We ran LDA on r2SCAN+rVV10 geometries on the 180° domain wall parallel to (10-10) in CdS (wurtzite, P6_3mc) (the zigzag inversion boundary IDB*) (remark: not checked against measurements) and found that its wall energy is 123.5 mJ/m² and its areal energy barrier for rigid domain-wall motion by one step is 203.2 mJ/m².
We ran scalar-relativistic r2SCAN on a free pair of neutral hydrogen and chlorine atoms (lowest electronic state found, classical scattering by the repulsive part of the potential, H striking Cl at rest, by laboratory energy) (remark: not checked against measurements) and found that its nuclear stopping cross-section ε_n at an incident energy of 103 eV is 4.05 eV Å², its nuclear stopping cross-section ε_n at an incident energy of 309 eV is 4.96 eV Å², its nuclear stopping cross-section ε_n at an incident energy of 1028 eV is 4.61 eV Å² and its nuclear stopping cross-section ε_n at an incident energy of 3085 eV is 3.59 eV Å².
We ran ωB97M-V//ωB97X-D3(BJ) on the gas-phase dissociative electron attachment e⁻ + SiCl2(NHMe2) → SiCl(NHMe2) + Cl⁻ (remark: not checked against measurements) and found that its reaction threshold energy from thermochemistry at 0 K is 0.99 eV.
When a C atom (bonded to 3 F and C; C-F 1.34 to 1.36 Å, C-C 1.51 Å) of intact adsorbed hexafluoroacetylacetone (enol) on clean Mo(110) (coverage 0.89 per nm²) is calculated with RPBE ΔSCF on r2SCAN+rVV10 geometries (remark: not checked against measurements), the core-level C 1s binding-energy shift (relative to C bonded to 3 F and C in gaseous Hhfac, 1.32, 1.34, 1.35 and 1.54 Å from its heavy neighbours, after adding the adsorbate-free surface's work function) is -2.57 eV.
We ran optB86b-vdW on 4-layer WSe2 with AbA BcB AbA BaB stacking (sites lettered from the bottom, anions in capitals) (remark: not checked against measurements) and found that its fixed lattice constant (a = a_monolayer) is 3.297 angstrom, its interlayer binding energy per interface is 25.00 meV/Å^2, its change in electrostatic potential from the bottom vacuum to the top vacuum is 0.0 mV and its perpendicular 2D polarization P_⊥ (positive from bottom to top) is 0.000 pC/m.
We ran CCSD(T)//ωB97X-D3(BJ) on the gas-phase dissociative ionization e⁻ + ZnMe(GeH3) → Zn(GeH3)⁺ + CH3 + 2 e⁻ (remark: not checked against measurements) and found that its reaction threshold energy from thermochemistry at 0 K is 9.92 eV.
When the reaction O-H* + MoOF4 → O-MoOF3* + HF on a-SiO2 with a surface OH coverage of 4.1 per nm² (1.45 nm² cell) is calculated with ωB97M-V//r2SCAN+rVV10 (remark: r2SCAN+rVV10 missed its lab check on barriers; one patch of a glass that a learned potential made; the slab has a lower form), the E_TS − E_IS, with the adsorbed state as initial state (IS) is 0.60 eV and the ΔE_TS (vs. separated reactants) is -0.43 eV.
When a complex of a N dopant on an O site and an interstitial H atom in m-hafnium oxide (in its lowest form at each charge) is calculated with r²SCAN (remark: not checked against measurements), the (0/+2) transition level above the valence band is 0.75 eV, the pressure coefficient of ε(+2/0) − E_V is -5 meV/GPa and the pressure derivative of the (+2/0) level depth below the conduction-band minimum is 11 meV/GPa.
When a substitutional Mn atom in diamond cubic silicon is calculated with r²SCAN, the Mn–Si nearest-neighbour bond length for charge +1 is 2.40 angstrom, the manganese displacement from the lattice site in the +1 charge state is 0.13 angstrom, the Mn–Si nearest-neighbour bond length for charge 0 is 2.40 angstrom, the manganese displacement from the lattice site in the 0 charge state is 0.01 angstrom, the Mn–Si nearest-neighbour bond length for charge -1 is 2.38 angstrom and the manganese displacement from the lattice site in the -1 charge state is 0.04 angstrom.
When the gas-phase dissociative ionization e⁻ + AlMe(NEt2) → Al(NEt2)⁺ + CH3 + 2 e⁻ is calculated with ωB97M-V//ωB97X-D3(BJ) (remark: not checked against measurements), the reaction threshold energy from thermochemistry at 0 K is 9.21 eV.
When a Ga atom (neighbours O at 1.86, 1.87, 1.90, 1.95 and 2.17 Å; nearest metal In at 3.04 Å; 2.59 Å from the defect) at interstitial H (charge +1; as a hydroxyl; nearest metals Ga at 2.4 Å, Ga at 2.6 Å, Zn at 2.6 Å, Zn at 2.9 Å and Ga at 3.0 Å) in low-density amorphous InGaZnO4 (5.53 g/cm³) is calculated with LAK on r2SCAN geometries (remark: such values missed their lab check; a learned potential made the glass), the gallium-71 quadrupolar coupling C_Q is 29.3 MHz and the quadrupolar asymmetry is 0.06.
We ran transition-state theory on optB88-vdW//r2SCAN+rVV10 on the reaction N-H* + HfCpCl3 → N-Hf(C5H5)Cl2* + HCl (HfCpCl3 = trichloro(cyclopentadienyl)hafnium) at a full inhibitor layer of acetic acid (bound by AcOH + NH2* → C2H3O2* + NH3; 4.3 per nm²) on a-Si3N4 with an areal density of 4.3 per nm² for NH2 and 4.3 per nm² for NH (1.16 nm² cell, gas at 10 Pa) (remark: not checked against measurements; its edge-sharing tetrahedra may be unusually reactive; one patch of a glass that a learned potential made; the slab has a lower form; with estimated vibrations) and found that its log10(k/s⁻¹) from the adsorbed state at 250 °C is -3.4.
When a C atom (in a molecule with no bond to the surface; bonded to H, C and S; one of 2 alike) of intact adsorbed thiophene on amorphous Al2O3 surface at a coverage of 7.2 OH per nm² (coverage 0.90 per nm²) is calculated with r2SCAN+rVV10 (remark: one small patch, and a learned potential made the glass; the surface is metastable, as it has a lower form; a bond of the surface opens), the C–H bond length is 1.08 angstrom, the interatomic distance between bonded C atoms is 1.37 angstrom, the C–S bond length is 1.71 angstrom and the Δz above the uppermost heavy atom of the adsorbate-free surface is 0.3 angstrom.
We ran r²SCAN on fcc Ir Σ5 (210)[001] symmetric tilt grain boundary with Cl segregant (substituting for Ir, 3.03 solute atoms per nm²) and found that its d_min(Cl-Ir) is 2.34 angstrom, its Bader charge q_B of the Cl impurity is -0.35 e and its expansion normal to the boundary relative to the clean boundary is 0.18 angstrom.
We ran r²SCAN on a complex of a vanadium dopant on a Si site and an interstitial H atom in 4H-silicon carbide (No. 186) (4H polytype, charge 0, Cs symmetry, local vibrational mode: the highest of 3, mainly a stretch of C-H) (remark: rough, as the stretch pulls hard on its neighbours) and found that its wave number within the harmonic approximation is 2833 cm-1, its harmonic wavenumber with deuterium substituted for the hydrogen atom of the defect is 2072 cm-1 and its harmonic wavenumber for ¹²C → ¹³C isotopic substitution at a site 1.11 Å from the H atom of the defect is 2826 cm-1.
When a vacancy of In in bixbyite In2O3 (Ia-3) (on the In site with 6 O neighbours at a mean 2.19 Å, net spin 3 μB at charge +2 and 2 μB at charge +1) is calculated with DD-r2SCAN (remark: the same atoms are lower as another defect; the spin is unsure), the (+1/+2) double donor level above the valence band is 1.14 eV and the (+1/+2) double donor level below the conduction band is 2.38 eV.
When the reaction Ti(CH3CH(CH3)O)2* → Ti(CH3CH(CH3)O)* + CH3CH(CH3)O* on Al-terminated γ-TiAl(110) is calculated with harmonic transition-state theory on RPBE//rev-vdW-DF2 (remark: may include the slab's own magnetism), the log₁₀ of the forward rate constant k_f (s⁻¹) at 200 °C is 0.8, the log₁₀ of the forward rate constant k_f (s⁻¹) at 300 °C is 3.0, the log₁₀ of the forward rate constant k_f (s⁻¹) at 400 °C is 4.5 and the log10 of the reverse reaction rate per site in s⁻¹ at unit coverages and 300 °C is 9.8.
When the reaction La* + 3 F* + 2 NMe3(g) → La vacancy + LaF3(NMe3)2(g) at a top La atom (originally bonded to 9 F) on LaF3 (0001) (1.33 nm² cell) is calculated with rev-vdW-DF2//r2SCAN+rVV10 (remark: not checked against measurements), the overall reaction energy, normalized per atom removed is 3.40 eV.
When Re on C's site in C (Fd-3m) is calculated with G0W0@r2SCAN + r2SCAN relaxation energies (remark: not converged with the cell's size; spin-orbit coupling matters here, and is left out; less sure for a partly filled d or f shell; the host's gap may be too narrow; not checked against measurements), the (-1/0) acceptor level above the valence band is 3.54 eV.
We ran HSE06 (relaxed in HSE06) on H_O (one H on an O site) in amorphous Ga2O3 (remark: a learned potential made the glass; not checked against measurements) and found that its reaction energy per H for filling the vacancy with H from H2(g), standard deviation over sites (q = 0 empty, q = +1 filled, E_F at CBM) is 0.33 eV and its reaction energy per H for filling the vacancy with H from H2(g), standard deviation over sites (q = +2 empty, q = +1 filled, E_F at CBM) is 0.50 eV.
When gaseous Ta(O)H2⁺ (singlet, cation of: dihydridooxotantalum) is calculated with r2SCAN-D4//ωB97X-D3(BJ), the singlet–triplet electronic energy gap (E_T − E_S) is 0.31 eV.
When a surface Ni atom (bonded to 4 Si, and to I of the adsorbate; level with the adsorbate-free surface's top heavy atom; one of 4 alike) beside reacted SiI4 (split into I2Si (on Ni and Si) and 2 × I (on Ni and Si)) on bare NiSi(010), in the setting Pnma, whose b is the shortest axis (coverage 0.89 per nm²) is calculated with r2SCAN ΔSCF on r2SCAN+rVV10 geometries (remark: its lab check passed, but had no case like this; the thin slab distorts; the surface is metastable, as it has a lower form; other products may be lower), the XPS chemical shift of Ni 2p3/2 from the substrate component is -0.88 eV, the initial-state contribution to the Ni 2p3/2 core-level shift relative to the substrate peak is -0.85 eV and the core-hole screening contribution to the Ni 2p3/2 BE shift relative to the substrate signal is -0.03 eV.
We ran RPBE on rev-vdW-DF2 geometries on Au (single atom) / free-standing pristine 1L 1H-NbS2 (remark: not checked against measurements) and found that its activation energy for penetration of the sheet from the site where it lands is 2.93 eV.
When a vacant Ga site in CuAu-I ordered As2GaIn (No. 115) (an ordered alloy, in its lowest form at each charge) is calculated with r²SCAN (remark: the spin is unsure; not checked against measurements), the (-2/-1) double acceptor level above the valence band is 0.22 eV, the pressure coefficient of ε(-1/-2) − E_V is -1 meV/GPa and the pressure derivative of the (-1/-2) level depth below the conduction-band minimum is 98 meV/GPa.
We ran ωB97M-V//ωB97X-D3(BJ) on gaseous Ru(CH3O)Cl3 (remark: a ground state's spin is unsure) and found that its singlet–triplet splitting E(T) − E(S) is 21.7 kJ mol⁻¹ and its energy of the quintet relative to the singlet is 30.2 kJ/mol.
We ran HSE06 on r2SCAN geometries on an O atom (bonded to 4 Zn; 2.89 Å from the defect) at interstitial H (charge -1; as a hydroxyl; nearest metals Ga at 2.4 Å, Ga at 2.5 Å, Zn at 2.6 Å, Zn at 2.7 Å and In at 2.8 Å) in In-Ga-Zn oxide (amorphous, 1:3:2 metal atomic ratio) (remark: such values missed their lab check; a learned potential made the glass; metals trap two of the electrons, and in HSE06 such forms are almost never as stable as charge +1) and found that its C_Q(¹⁷O) is -2.17 MHz.
When the reaction Si-O + H2 → Si-H + H-O of one molecule with one Si-O bond in amorphous HfSiO4 (at one 1.6 Å bond picked for a low product, with the attacked Si bonded to 4 O, and the leaving O to 2 Si at an angle of 130° to the bond, with the molecule beside it, before it reacts) is calculated with r2SCAN+rVV10 (remark: a learned potential made the glass), the distance of the departing oxygen atom from the attacked silicon atom is 1.60 angstrom, the separation between the Si under attack and the incoming molecule's attacking H is 3.72 angstrom, the distance of the transferred hydrogen from the incoming molecule's attacking hydrogen is 0.75 angstrom and the distance d(O–H) between the leaving and transferred atoms is 2.55 angstrom.
We ran B2GP-PLYP-D3(BJ)//ωB97X-D3(BJ) on electron-impact ion-pair formation from gas-phase VI4 giving VI3⁺ and I⁻ (remark: not checked against measurements; spin-contaminated) and found that its reaction threshold energy from thermochemistry at 0 K is 7.45 eV.
When an O atom (neighbours Zn at 1.89 Å (which has 3 O), Zn at 1.99 Å (4 O), In at 2.16 Å (4 O), In at 2.28 Å (6 O); 2.69 Å from the defect) at an O vacancy (charge 0; the missing O was bonded to 2 In and 2 Zn; nearest metals Zn at 1.6 Å, In at 1.9 Å, In at 2.2 Å, Zn at 2.4 Å and In at 3.5 Å) in amorphous In-Ga-Zn oxide (In:Ga:Zn = 2:1:1) is calculated with r²SCAN (remark: such values missed their lab check; a learned potential made the glass), the C_Q(¹⁷O) is 2.06 MHz and the quadrupolar asymmetry is 0.48.
When the reaction Hf(NMe2)4 → C8H23HfN4* + H* (by C-H scission; Hf(NMe2)4 = tetrakis(dimethylamido)hafnium) at a full inhibitor layer of HCOOH (bound by HCOOH → CHO2* + ½ H2; 6.7 per nm²) on bare Cu(111) (1.48 nm² cell, gas at 10 Pa) is calculated with transition-state theory on r2SCAN+rVV10 (remark: not checked against measurements; an unconfirmed saddle; assumes that the H is carried off; the inhibitors move aside, over an unknown barrier; with estimated vibrations), the base-10 logarithm of the per-site net rate in s⁻¹ at 150 °C, assuming no competing reactions is -0.6, the base-10 logarithm of the per-site net rate in s⁻¹ at 250 °C, assuming no competing reactions is -1.5 and the base-10 logarithm of the per-site net rate in s⁻¹ at 350 °C, assuming no competing reactions is -2.1.
When a Si dopant on an As site in cubic boron arsenide (No. 216) (charge -1, atom: As with 4 B at 2.07 Å, 3.4 Å from the defect) is calculated with PBEsol ΔSCF on r2SCAN geometries (remark: such values missed their lab check), the ΔBE(As 3d) vs. defect-free bulk is -0.45 eV.
We ran B2GP-PLYP-D3(BJ)//ωB97X-D3(BJ) on gaseous ReO⁺ (quintet, cation of: rhenium monoxide) (remark: the singlet is spin-contaminated, so the true gap may differ much; a ground state's spin is unsure) and found that its spin-splitting energy E_singlet − E_quintet (no ZPE) is -0.14 eV.